{"formula": "benitoite-type BaTiSi₃O₉(0001) with a zircon-type HfSiO₄(100) overlayer", "xc": "r2SCAN+rVV10 with HSE06 band edges", "hole barrier from HfSiO₄ into BaTiSi₃O₉ [eV]": -1.39, "electron barrier from BaTiSi₃O₉ into HfSiO₄ [eV]": 0.833}
{"formula": "trigonal SiO₂(011̄1) with a tetragonal ZnSnAs₂(110) overlayer", "xc": "r2SCAN+rVV10 with HSE06 band edges", "hole barrier from ZnSnAs₂ into SiO₂ [eV]": 3.59, "electron barrier from SiO₂ into ZnSnAs₂ [eV]": -3.63}
{"formula": "rhombohedral RbLuO₂(101̄4) with a tetragonal Dy₂O₂Te(101) overlayer, lattice match 3", "xc": "r2SCAN+rVV10 with HSE06 band edges", "remark": "4f levels left out", "hole barrier from Dy₂O₂Te into RbLuO₂ [eV]": 2.54, "electron barrier from RbLuO₂ into Dy₂O₂Te [eV]": -0.961}
{"formula": "cubic GeTe(110) with a cubic TiCoSb(110) overlayer, lattice match 4", "xc": "r2SCAN+rVV10 with HSE06 band edges", "hole barrier from TiCoSb into GeTe [eV]": -0.918, "electron barrier from GeTe into TiCoSb [eV]": 0.201}
{"formula": "tetragonal CdZnTe₂(100) [zincblende (110)] with a cubic KZnF₃(110) overlayer, lattice match 2", "xc": "r2SCAN+rVV10 with HSE06 band edges", "hole barrier from KZnF₃ into CdZnTe₂ [eV]": -3.50, "electron barrier from CdZnTe₂ into KZnF₃ [eV]": 1.34}
{"formula": "hexagonal ZnS(101̄0) [4H polytype] with a cubic ZnSe(100) overlayer", "xc": "r2SCAN+rVV10 with HSE06 band edges", "hole barrier from ZnSe into ZnS [eV]": 0.819, "electron barrier from ZnS into ZnSe [eV]": -0.281}
{"formula": "Pmc21 AlInN2(100) [wurtzite (11-20)] on Fd-3m Si(110)", "xc": "r2SCAN+rVV10 with HSE06 band edges", "hole barrier from AlInN₂ into Si [eV]": -1.27, "electron barrier from Si into AlInN₂ [eV]": 0.128}
{"formula": "cubic SiGe(110) with a rhombohedral CuRhO₂(101̄4) overlayer", "xc": "r2SCAN+rVV10 with HSE06 band edges", "hole barrier from CuRhO₂ into SiGe [eV]": -0.752, "electron barrier from SiGe into CuRhO₂ [eV]": 0.531}